First-principles data

Calculations on the (011) surface of PrBO3 (Pnma) with r2SCAN meta-GGA yield a surface energy of 0.91 J/m2. With DD-RSH-CAM with spin-orbit coupling, we obtain for Al1 Ga1 Li2 N4 Sr2 (P-1, triclinic) a theoretical excess of the least direct gap over the band gap by DD-RSH-CAM of 0.00 eV. Calculations on Bi12 Mo1 O20 (I23, cubic) with DFT (PBEsol) yield a net moment of 0.00 μB/atom. Calculations on Al2 Ga1 Li3 S10 Si10 Zn4 (C2/m, monoclinic) with HSE06 hybrid DFT yield a theoretical band gap of 1.17 eV. With r2SCAN+U, we obtain for Cr1 Ge7 Ni8 O48 Te8 (C2, monoclinic) a theoretical band gap of 1.04 eV. With r2SCAN+rVV10, we obtain for Nb2Mo2O11 (C2/m) a bulk modulus of 80 GPa. Calculations on B2 Ba1 S1 (P4/mmm, tetragonal) with HSE06 hybrid DFT yield a theoretical band gap of 0.89 eV. Calculations on Mg1 Pd4(211) (P2_13, cubic) with r2SCAN meta-GGA yield a surface energy of 1.52 J/m2. With r2SCAN meta-GGA, we obtain for Co2 Mn1 Sn3 (Cmmm, orthorhombic) an energy of the cheapest swap of two unlike atoms of 0.07 eV. With r2SCAN meta-GGA, we obtain for Ac1 Al2(011) (Imma, orthorhombic) a surface energy of 0.72 J/m2. With r2SCAN meta-GGA, we obtain for Co1 Ni1 O2 (C2/m, monoclinic) a density of 6.48 g/cm³, an energy above competing phases of 103 meV/atom and a cohesive energy of 4.85 eV/atom. Calculations on GaRhTe3 (R3m) with r2SCAN+rVV10 yield an energy of formation of -0.39 eV/atom.